Computed values

formula; space group; system; functional; remark; result
Zr2TaNbTe8; P-3m1; -; HSE06+D3(BJ); -; density of states within about 0.4 eV of the Fermi level 0.388 states/eV per atom
FeAlY2I2; Cm; -; r2SCAN+D3(BJ); -; net magnetic moment 0.2 μB per atom
Ba4GeTeIBr; P2/m; -; WC; doubtful: it includes the strain energy of another functional's geometry; energy of mixing from Ba4GeTeI2 and Ba4GeTeBr2 in the P2/m structure -7.131 meV/atom
ZnRu2Y3; P4/mmm; (101) facet, t_film = 12.9 Å; WC; -; theoretical band gap 0.0 eV
Zn2MgS2Te; Imm2; (100) facet, t_film = 10.0 Å; MS0; -; electron affinity 3.2 eV
AuAgPt8; P2/m; -; r²SCAN; -; bulk modulus 236 GPa
VNbO5; Pmn21; -; rVV10; -; "transverse speed of sound in a polycrystal 3.270 km/s; elastic Debye temperature 459.6 K"
GaCu2LaGe; P4/nmm; (100) facet, t_film = 4.2 Å; GGA-PBEsol; -; work function 4.1 eV
TiTa2C3; Pmmm; neutral antisite tantalum on the titanium sublattice, 48 atoms per supercell, pure elements as reference; GGA-PBEsol; -; formation energy 0.7 eV
Ba4BO7; P1; distant dopant pair; HSE06; -; "theoretical widest gap near the Fermi level 2.781 eV; theoretical gap between filled and empty levels 0.532 eV; net spin moment of the cell 2 μB; largest spin moment on one atom 0.081 μB"
RhPdSrGe2; I-4m2; neutral vacancy on the strontium sublattice, 25 atoms/cell; HSE06; -; density of states within about 0.4 eV of the Fermi level 0.461 states/eV per atom
SrIrIn6; Pmma; neutral Ir vacancy, 32-atom cell; vdW-DF3-opt2; -; density of states within about 0.4 eV of the Fermi level 0.399 states/eV per atom
Ti2V3C4; C2/m; Cr substituting for V (5-fold site), 1 in 9; PBEsol+DMFT; -; "largest lasting moment of a d shell in the paramagnet 0.336 μB; largest instantaneous moment of a d shell 1.927 μB"
AlInSc; P-6m2; (11-20) facet, t_film = 13.9 Å; LDA; -; work function 4.4 eV
CrMoW2N4; P-6m2; -; HSE06; -; density of states within about 0.2 eV of the Fermi level 0.396 states/eV per atom
AgMg3Sr4; P4/mmm; -; r2SCAN+rVV10; -; density of states within about 0.2 eV of the Fermi level 0.790 states/eV per atom